First-principles data

an adsorbed silicon atom on the Si-terminated surface of (101)-oriented C11b MoSi2 (unreconstructed surface, lowest-energy termination) was studied in PBEsol + transition-state theory with r2SCAN vibrations (remark: the same calculation in r2SCAN missed its lab check on pure metals' adatoms; this ideal face wouldn't be stable in equilibrium), where its log10 D_defect (cm²/s) at 300 °C, ∥ [010] equals -6.3.